DFT results

Within r²SCAN+rVV10, polar orthorhombic (Pca21) Hf0.5Zr0.5O2 with Sr on 3.12% of the cation sites and compensating vacancies on 1.56% of the O sites ((001) growth plane, -1% biaxial strain, disorder represented by a single quasi-random Zr16Hf15SrO63 supercell) is found to have a mean bond length at Sr sites of 2.432 Å.